Calculated properties

According to DFT-HSE06, V_O near the SiO2/4H-SiC(1-100) interface (within a-SiO2, 2.6 Å beyond interface 2, first shell of 2 Si) (remark: one site in one model) has a net spin moment, q = +2 of 0.00 μB and a shortest Si-Si distance across the vacancy in charge state +2 of 4.03 angstrom. At the DFT-HSE06 level, interstitial H near the interface of SiO2 on Si(001) under 1.5% biaxial compression (5.7 Å into the amorphous SiO2 from interface 1, bonded to 1 O at charge +1, bonded to 1 Si at charge -1) (remark: one site in one model) shows a net spin moment, q = -1 of 0.00 μB, a shortest bond length of the H atom, to Si, charge state -1 of 1.519 angstrom and an atomic charge of H in the intrinsic atomic orbital basis, charge state -1 of -0.29 e. At the DFT-HSE06 level, O vacancy in the vicinity of the a-InGaZnO4/a-SiO2 interface (within a-SiO2, 3.2 Å beyond interface 1, first shell of 2 Si) (remark: one site in one model) shows a net spin moment, q = +1 of 1 μB, a shortest Si-Si distance across the vacancy in charge state +1 of 2.84 angstrom and a highest Hirshfeld atomic spin density, on Si, q = +1 of 0.31 μB. According to DFT-HSE06, O vacancy with 2 added H atoms near the amorphous Al2O3/amorphous InGaZnO4 interface (1.6 angstroms inside the InGaZnO4 (amorphous) from interface 2) (remark: one site in one model) has a net spin moment, q = +2 of 0.00 μB.